Crystal, Space group, Functional, Result
TiBeB, Cmcm, GGA-PBE, shear modulus 31 GPa; Young's modulus 86 GPa
triclinic Mo3Se2I2, "P1, triclinic", HSE, calculated band gap 1.89 eV